First-principles data

MoVTa4, (110)-oriented film, about 9 Å thick, with niobium in place of the outermost vanadium / DFT (r2SCAN) / DOS near E_F (about ±0.2 eV): 1.015 states/eV per atom
K2SbBr5 in C2, #5, (0 0 1) slab, 15.7-Å-thick slab / HISS / CBM depth below vacuum: 3.92 eV